When a neutral Zr-on-Sc antisite (site 1 of 2) in Sc4ZrCu5 (P4/mmm) (40-atom cell, from the pure elements) is calculated with r²SCAN, the defect formation enthalpy ΔH$_f$ is 0.2 eV.

When Li$_{i}^{×}$ in ordered In$_{0.125}$Ga$_{0.875}$Sb (Pmm2) (32-atom host supercell, chemical potentials taken from the elemental phases) is calculated with SCAN+rVV10 (remark: doubtful: it includes the strain energy of another functional's geometry), the defect formation enthalpy ΔH$_f$ is -0.3 eV.

We ran PET-OMAD-S (machine-learned potential) on Sc$_{Au}^{×}$ (next to 5 Au, 3 Sc and 2 Zr) in ScZr$_2$Au$_6$ (C2/m) (27-atom host supercell, chemical potentials taken from the elemental phases) and found that its defect formation enthalpy ΔH$_f$ is 0.8 eV.

When Sn$_{i}^{×}$ in La$_5$Ir$_2$Sn (Fmmm) (32-atom host supercell, chemical potentials taken from the elemental phases) is calculated with optB88-vdW (remark: doubtful: it includes the strain energy of another functional's geometry), the defect formation enthalpy ΔH$_f$ is 0.4 eV.

When V$_{Ti}^{×}$ (site 1 of 2) in Al$_4$Ti$_3$C$_6$ (R-3m) (52-atom host supercell, chemical potentials taken from the elemental phases) is calculated with r2SCAN+rVV10, the defect formation enthalpy ΔH$_f$ is 9.3 eV.

We ran SevenNet-0+D3(BJ) (machine-learned potential) on V$_{Li}^{×}$ in LiMgCl$_2$Br (P2$_1$/m) (30-atom host supercell, chemical potentials taken from the elemental phases) and found that its defect formation enthalpy ΔH$_f$ is 3.4 eV.

We ran GGA-PBEsol on a neutral Fe vacancy in FePSe (P21/c) (48-atom cell, from the pure elements) and found that its defect formation enthalpy ΔH$_f$ is 3.4 eV.

We ran GGA-PBEsol on V$_{Br}^{×}$ (2-fold site) in KBr$_3$ (potassium tribromide) (R-3m) (Br-rich environment, 32 atoms per supercell) and found that its defect formation enthalpy ΔH$_f$ is 1.5 eV.

When V$_{S}^{×}$ (site 4 of 6) in Cd$_2$HgS$_3$ (Cm) (36-atom host supercell, chemical potentials taken from the elemental phases) is calculated with HSE (remark: doubtful: it includes the strain energy of another functional's geometry), the defect formation enthalpy ΔH$_f$ is 2.0 eV.

We ran SevenNet-0 (machine-learned potential) on Cr$_{Fe}^{×}$ (next to 1 Cr, 3 Fe and 8 Ni) in CrFe$_5$Ni$_6$ (C2/m) (24-atom host supercell, chemical potentials taken from the elemental phases) and found that its defect formation enthalpy ΔH$_f$ is 0.0 eV.

We ran PET-OMat-S+D3(BJ) (machine-learned potential) on V$_{Se}^{×}$ (site 3 of 7) in ordered In$_{0.625}$Ga$_{0.375}$Te$_{0.125}$Se$_{0.875}$ (Pm) (32-atom host supercell, chemical potentials taken from the elemental phases) and found that its defect formation enthalpy ΔH$_f$ is 2.3 eV.

When a neutral Nb interstitial in NbNiSn (F-43m) (24-atom cell, from the pure elements) is calculated with PET-OMat-S (machine-learned potential), the defect formation enthalpy ΔH$_f$ is 2.0 eV.

We ran HSE on V$_{Ga}^{×}$ in LaGa$_3$ (P6$_3$/mmc) (Ga-rich environment, 24 atoms per supercell) (remark: doubtful: it includes the strain energy of another functional's geometry) and found that its defect formation enthalpy ΔH$_f$ is 1.5 eV.

We ran PET-OMAD-S+D3(BJ) (machine-learned potential) on Bi$_{Te}^{×}$ (next to 2 Bi and 1 Sb) in Bi$_5$SbS$_4$Te$_5$ (P1) (30-atom host supercell, chemical potentials taken from the elemental phases) and found that its defect formation enthalpy ΔH$_f$ is 0.4 eV.

We ran LDA on V$_{Sc}^{×}$ in Y$_3$ScO$_6$ (Cmc2$_1$) (40-atom host supercell, chemical potentials taken from the elemental phases) (remark: doubtful: it includes the strain energy of another functional's geometry) and found that its defect formation enthalpy ΔH$_f$ is 12.8 eV.

We ran GGA-PBEsol on V$_{S}^{×}$ (site 3 of 4) in ordered Cd$_{0.5}$Zn$_{0.5}$S$_{0.5}$Se$_{0.5}$ (R3m) (48-atom host supercell, chemical potentials taken from the elemental phases) and found that its defect formation enthalpy ΔH$_f$ is 2.4 eV.